First-principles data

compound & space group & system & functional & remark & result \\
\hline
the reaction Hf(HCl)(NH2)CpCl* → Hf(NH2)CpCl* + HCl* on Hf/N-terminated HfN(100) & - & - & RPBE//rev-vdW-DF2 & a reactant or product has no intact minimum; the top lies below the separated reactants or products & activation energy from the adsorbed reactant -0.04 eV \\
substitutional fluorine impurity (F_O) in an amorphous oxide of In and Zn in the atomic ratio 1:3 & - & O site originally coordinated by four Zn atoms at 1.96, 1.96, 2.00 and 2.05 Å & HSE06 (relaxed in HSE06) & a learned potential made the glass; not checked against measurements; one site in one model & Fermi level, counted upwards from the conduction band minimum, at which the ion takes two electrons and parts into a neutral O vacancy and a distant ion (charge +1) 1.00 eV \\
gas-phase metathesis of VCl₄ with SiH₃N(CH₃)₂ to form V(N(CH₃)₂)Cl₃ and SiH₃Cl & - & - & transition-state theory with Eckart tunneling on r2SCAN-D4//ωB97X-D3(BJ) & not checked against measurements & log₁₀[k_∞(100 °C)/(cm³ molec⁻¹ s⁻¹)] -19.7; log₁₀[k_∞(200 °C)/(cm³ molec⁻¹ s⁻¹)] -18.9; log₁₀[k_∞(300 °C)/(cm³ molec⁻¹ s⁻¹)] -18.3; log₁₀[k_∞(400 °C)/(cm³ molec⁻¹ s⁻¹)] -17.8 \\
amorphous-phase InGaZnO₄ & - & reaction Ga-O + NH3 → Ga-NH2 + H-O of one molecule with one Ga-O bond, at one typical 1.84 Å bond of the attacked GaO4 unit, leaving O shared by 2 Ga and 1 Zn, its other bonds at 111° and 113° to this one & r2SCAN+rVV10 & a learned potential made the glass; other bonds change too & ΔZPE of the pre-reaction complex (vs. free molecule + bare glass) 0.16 eV \\
hydroxylated (0001) surface of α-Al₂O₃, with 15.3 nm⁻² bridging OH & - & recoil ejection of H from the surface, PKA: outermost H with 1 H–O bond to the surface, direction: outward normal, cell: 1.37 nm², temperature: 0 K & r²SCAN & - & initial length of the H–O bond to the surface 0.96 Å; Bader partial charge on the recoil hydrogen atom before it is kicked 0.64 e; mean Bader charge ⟨q_O⟩ of its bonding partners before the recoil -1.47 e \\
amorphous In-Zn-O with In:Zn = 1:2 & - & O atom (bonded to 1 In and 3 Zn; 3.36 Å from the defect) at an O vacancy with one H 2.9 Å away (charge -1; as H on metal; the missing O was bonded to 4 Zn; the metals nearest to the vacant site are Zn at 1.5 Å, Zn at 1.6 Å, Zn at 1.8 Å, Zn at 2.3 Å and Zn at 3.2 Å) & r²SCAN & not checked against measurements; a learned potential made the glass; it may ionize in a larger cell; metals trap two of the electrons, and in HSE06 such forms are almost never as stable as charge +1; without the cell's charged background, about 0.2 eV higher per unit of positive charge; with the core hole its sign may differ & initial-state O 1s core-level shift (CLS) from the mean O binding energy in the defect-free film -0.31 eV; initial-state chemical shift of the O 1s XPS binding energy from the same atom's defect-free value 0.07 eV \\
zb-ZnS(110), bare & - & etch step CHF3(g) → CHF2 (on 1 S) + F (on 1 Zn) (CHF3 breaking its C-F bond), 1.22 nm² supercell & transition-state theory on ωB97M-V//r2SCAN+rVV10 & not checked against measurements & log10 of the gas-surface reaction rate per open site in s⁻¹ at 1 Torr and 25 °C, gas phase as the initial state -24.6; log10 of the gas-surface reaction rate per open site in s⁻¹ at 1 Torr and 250 °C, gas phase as the initial state -13.3; log10 of the gas-surface reaction rate per open site in s⁻¹ at 1 Torr and 600 °C, gas phase as the initial state -7.0; log10 of the unimolecular rate constant in s⁻¹ at 25 °C, adsorbed state to transition state -19.5; log10 of the unimolecular rate constant in s⁻¹ at 250 °C, adsorbed state to transition state -6.1; log10 of the unimolecular rate constant in s⁻¹ at 600 °C, adsorbed state to transition state 1.0 \\
zincblende GaSb & - & complex formed by an antimony vacancy and the hydrogen interstitial, lowest-energy structure taken separately for each charge & r²SCAN & not checked against measurements & lowest eigenvalue of the elastic dipole tensor in charge state +2, with the Fermi level at the VBM (positive for lattice expansion) 5.1 eV; intermediate principal value of the elastic dipole tensor (positive = expansive) for charge state +2, Fermi level at the VBM 6.0 eV; P_1 in the +2 charge state for E_F = E_v (elastic dipole principal values ordered P_1 ≥ P_2 ≥ P_3, positive for dilatation of the crystal) 6.0 eV \\
amorphous In-Ga-Zn oxide (In:Ga:Zn = 2:1:3) & - & O atom (bonded to 2 In and 1 Ga at 1.84 to 2.17 Å), defect-free, quenched sample 3 & LAK on r2SCAN geometries & such values missed their lab check; a learned potential made the glass & ¹⁷O NMR quadrupolar coupling parameter C_Q 4.87 MHz \\
IrF6 adsorbed on Si-terminated IrSi(011) (axes b < a < c) precovered with 19.1 Ir per nm² & - & 1.57 nm² cell & rev-vdW-DF2 & - & d_min(Ir_ads-Ir_surf) 2.75 Å; d_min(F–Ir), adsorbate F to surface Ir 2.07 Å; maximum Ir-F bond length within the adsorbate 2.17 Å \\
reaction HF + Ge(GeH₃)₃(OGeH₃) → GeF(GeH₃)₂(OGeH₃) + GeH₄ in aqueous solution & - & pure water as a continuum only, non-dissociated solutes at 1 mol/L & ωB97M-V/SMD//B3LYP-D4 & checked against only a few measurements; the continuum hydrates HF too weakly & ΔG of reaction (25 °C) -48.7 kJ/mol; electronic reaction energy -35.2 kJ/mol \\
Pd segregant at the coincidence interface between Rh(111) and β-Si₃N₄(0001) & - & 1 solute per 1.56 nm², 25:3 surface unit cell match, twist angle 30°, Si₃N₄ strain 2% and 2% & r²SCAN & not checked against measurements; an idealized interface, with no sites tried inside the Si3N4 & minimum segregation energy over all sites, relative to a substitutional site in bulk Rh (negative if bound) -0.51 eV \\
freestanding Ga₂O₃ membrane with (010) faces and 10 cation layers, taken from the β polymorph (C2/m) & - & indexed with a = 12.2 Å, b = 3.0 Å, c = 5.8 Å, 2 × (O → 2 Cl) per 69 Å² surface cell on each side & r2SCAN+rVV10 & not checked against measurements & distance between cation planes 1 and 2, counting inward from the surface (average of top and bottom faces) 1.744 Å; distance between cation planes 2 and 3, counting inward from the surface (average of top and bottom faces) 1.430 Å; distance between cation planes 3 and 4, counting inward from the surface (average of top and bottom faces) 1.585 Å; distance between cation planes 4 and 5, counting inward from the surface (average of top and bottom faces) 1.483 Å; distance between cation planes 5 and 6, counting inward from the surface (average of top and bottom faces) 1.553 Å \\
Si–O bond cleavage in SiF₃-OSiH₃ (a cluster model of SiO₂) by H₃PO₄ together with H₃O⁺ in aqueous solution & - & 3 extra explicit H2O, [preassociated etchant] = 1 M, associative mechanism & ωB97M-V/C-PCM//B3LYP-D4 & this method missed its lab check; no saddle was found, so a constrained structure stands in for it & G_rel of the 3rd TS (Si-O bond-breaking step, T = 25 °C, zero at isolated reactants) 76.6 kJ/mol \\
amorphous In-Ga-O with In:Ga = 2:1 & - & O atom (bonded to 4 In; 3.24 Å from the defect) at an O vacancy (charge 0; the missing O was bonded to 3 In; nearest metals In at 1.6 Å, In at 1.9 Å, In at 2.3 Å, In at 3.3 Å and In at 3.5 Å) & r²SCAN & such values missed their lab check; a learned potential made the glass & ¹⁷O NMR quadrupolar coupling parameter C_Q 1.58 MHz; η (EFG) 0.86 \\
single Ni adatom on monolayer h-BN under 3% of biaxial tension & - & - & GGA-PBEsol & the same calculation in r2SCAN+rVV10 missed its lab check on barriers & adatom migration barrier for hopping in the most favorable direction 0.301 eV \\
(1̄11)-oriented monoclinic ZrO₂ after surface hydroxylation (4.5 × 10¹⁴ OH/cm² in bridging sites) & - & surface Zr atom (bonded to 6 O, and to N of the adsorbate; 1.5 Å below the adsorbate-free surface's top heavy atom) beside the adsorbed product of the step O-Hf(NEtMe)3* + H2O → O-Hf(NEtMe)2(OH)* + HNEtMe (earlier: Hf(NEtMe)4 binds at O-H and loses NEtMe as HNEtMe), surface coverage 0.75 nm⁻² & PBEsol ΔSCF on r2SCAN+rVV10 geometries & its lab check passed, but had no case like this; its calibration, in a metal, may not carry over; the product may have lower forms; less sure for a transition metal in a compound & E_B(Zr 3d5/2) (adsorbate-free surface E_vac = 0, calibrated to one experimental line) 185.72 eV \\
4H-SiC & - & complex formed by substitutional boron on the silicon site and substitutional gallium on the silicon site, 4H polytype, charge -1, C1 symmetry, local vibrational mode: the 3rd highest of 3, in a phonon gap & PBEsol at r2SCAN's lattice & its lab check passed, but had no case like this & harmonic mode frequency ω (96-site supercell, Brillouin zone sampled at one point) 654 cm⁻¹ \\
Sn at the Rh Σ3 (111)[11̄0] symmetric tilt GB (fcc) & - & solute coverage of one atom per 0.75 nm² & GGA-PBEsol & the same calculation in r2SCAN missed its lab check & minimum segregation energy over all sites, relative to a substitutional site in bulk Rh (negative if bound) -0.04 eV \\
amorphous In-Zn oxide (In:Zn = 5:1) & - & In atom (bonded to 5 O; to 6 O without the defect; 2.49 Å from the defect) at an O vacancy (charge 0; the missing O was bonded to 4 In; nearest metals In at 1.9 Å, In at 2.3 Å, In at 2.5 Å, In at 2.7 Å and Zn at 3.1 Å) & HSE06 on r2SCAN geometries & such values missed their lab check, which had only other elements; a learned potential made the glass; it may ionize in a larger cell & quadrupole coupling constant C_Q of ¹¹⁵In 340 MHz \\
the aqueous cleavage of the Si-Si bond of SiH2(OH)-SiH3 (a cluster model of silicon) by NH2O⁻ & - & 3 further explicit waters, etchant at 1 mol/L, an alternative to the lowest path found, associative path & r2SCAN-D4/SMD//B3LYP-D4 & this method missed its lab check & ΔG‡ at 25 °C (maximum rise in G from the reactants or any prior minimum) 44.4 kJ/mol \\
PtAl & P213 & free-standing 1.22 nm thick (100) film, 10 atomic layers, both faces Al/Pt-terminated and cut 0.92 Å above the next Al/Pt layer, with 4.2 N atoms/nm² adsorbed in an ordered layer on the top face, 300 K, current along the less conductive in-plane <100> axis & PBEsol on rescaled r2SCAN geometries & not checked against measurements & G_ball/W (ΔE_F = -0.2 eV) 3.51 G₀/nm; G_ball/W (ΔE_F = -0.1 eV) 3.28 G₀/nm; G_ball/W (ΔE_F = +0.1 eV) 3.32 G₀/nm; G_ball/W (ΔE_F = +0.2 eV) 4.02 G₀/nm \\
the reaction Mo((CH3)3CN)2(N(CH3)2)* → Mo((CH3)3CN)2* + N(CH3)2* on Mo/Si-terminated tetragonal MoSi2(110) & - & - & harmonic transition-state theory on optB88-vdW//rev-vdW-DF2 & the same calculation in rev-vdW-DF2 missed its lab check on barriers & log10 of the forward rate coefficient in s⁻¹ at 200 °C 9.3; log10 of the forward rate coefficient in s⁻¹ at 300 °C 10.0; log10 of the forward rate coefficient in s⁻¹ at 400 °C 10.5; 300 °C reverse rate constant per site at unit coverages, log10(k/s⁻¹) 7.0 \\
Ga_Al substitutional defect near the Al₂O₃/GaN(0001) interface & - & depth 2.8 Å in a-Al₂O₃ from interface 1 with the Ga face (0001) of GaN, site with 6 O neighbours & HSE06 & one site in one model & net spin magnetic moment in charge state 0 0.00 μ_B; distance from the Ga atom to its nearest bonded neighbor, O, in the 0 charge state 1.827 Å; IAO charge of the Ga atom, charge state 0 1.11 e \\
MoSe₂ (5 layers) in stacking configuration AbA→BcB→CaC→AbA→CaC & - & stacking notation starts at the bottom, capitals mark anions & LDA & not checked against measurements & lattice constant (fixed at the monolayer value) 3.244 Å; potential step (top vacuum minus bottom vacuum) -137.2 mV; vertical 2D polarization (up is positive) -1.215 pC/m \\
HF₂⁻-mediated Ga–N bond scission in the GaN model cluster GaF₂(H₂O)-NHGa(OH)₂(H₂O) in water & - & extra explicit waters: 3, etchant: 1 M, path: new group binds to the metal first & ωB97M-V/SMD//B3LYP-D4 & this method missed its lab check; the change with temperature is unreliable; rough, as its top isn't a saddle; the metal has fewer neighbors than in many solids, so may react far more easily than its film; the metal may hold too few waters; ωB97M-V's barriers on metals are below measured ones; forms with a further bridge, which can be much lower, were left out & ΔG‡ at 80 °C (maximum rise in G from the reactants or any prior minimum) 55.6 kJ/mol; log10 k (Eyring, per bond, k in s⁻¹, 80 °C, 1 M etchant) 4.6 \\
H transfer from CH₃CH₂OH* to dmap*, giving Hdmap* and CH₃CH₂O*, on Ni(111) & - & Hdmap: 1-dimethylamino-2-propanol, dmap: 1-dimethylamino-2-propoxide & r2SCAN+rVV10//rev-vdW-DF2 & the same calculation in rev-vdW-DF2 missed its lab check; the saddle has no imaginary mode on a rigid slab & activation energy relative to the separately adsorbed reactants 0.42 eV \\
tetragonal HfSiO₄ & I4₁/amd & substitutional tungsten on the hafnium site & r²SCAN & this charge state isn't settled & W–O nearest-neighbour bond length for charge -4 2.09 Å; W displacement from the ideal lattice site, charge state -4 0.72 Å \\
near-interface trivalent silicon (two Si back bonds, one O back bond), HfSiO₄ on Si(001) & - & 0.7 Å into the Si from interface 1, the upper (001) face of Si against HfSiO4, total charge 0, reaction: Si-H + HF → Si-F + H2 & RPBE + transition-state theory with a kT/h prefactor & one path at one site in one model; not checked against measurements & log10 of the ZPE-corrected forward rate constant in s⁻¹ at 125 °C 9.3; log10 of the ZPE-corrected forward rate constant in s⁻¹ at 400 °C 11.0; log10 of the reverse-reaction rate per second with zero-point vibrational energy correction, 125 °C -5.4; log10 of the reverse-reaction rate per second with zero-point vibrational energy correction, 400 °C 2.3 \\
gaseous SnMe2(vinyl) & - & name: dimethyl(vinyl)tin & G0W0@ωB97X-D3(BJ)//ωB97X-D3(BJ) & not checked against measurements & binding energy of the occupied level numbered 1 from the HOMO, degenerate sets counted once 7.4 eV; binding energy of the occupied level numbered 2 from the HOMO, degenerate sets counted once 9.9 eV; binding energy of the occupied level numbered 3 from the HOMO, degenerate sets counted once 10.2 eV; binding energy of the occupied level numbered 4 from the HOMO, degenerate sets counted once 10.5 eV; binding energy of the occupied level numbered 5 from the HOMO, degenerate sets counted once 13.5 eV; binding energy of the occupied level numbered 6 from the HOMO, degenerate sets counted once 13.9 eV \\
polar orthorhombic HfO₂ & Pca2₁ & complex formed by substitutional tantalum on the hafnium site and the hydrogen interstitial, charge -1, C1 symmetry, atom: the defect's H, with 1 Ta, 2 Hf and 3 O as neighbours & r²SCAN & - & single-atom spring constant k_max along the stiffest direction with all other atoms clamped 10.5 eV/Å²; self-force constant along the middle principal axis with the rest of the lattice frozen 7.83 eV/Å²; on-site force constant along the softest direction (all other atoms fixed) 3.53 eV/Å²; harmonic zero-point energy difference (H minus D) 74 meV \\
phosphosilicate glass (P/Si molar ratio 0.125, simulated as Si₃₂P₄O₇₄) & - & reaction Si-O + H2S → Si-SH + H-O of one molecule with one Si-O bond, TS for attack on Si with 4 O ligands, at one bond of length 1.63 Å selected for a low transition state, leaving O attached to 2 Si at 127° relative to the bond & r2SCAN+rVV10 & the glass is a bond-switching model & atoms-in-molecules (AIM) charge on the Si undergoing attack 3.17 e; Bader charge on the leaving O atom -1.54 e; QTAIM charge of the molecule's S atom -0.42 e; net Bader charge on the transferring H 0.47 e \\